Calculated properties

[WC] In (Im-3m): density of states N(E) averaged over approximately E_F ± 0.2 eV = 0.449 states/eV per atom, ⟨v_F⟩ = 15.15 10⁵ m/s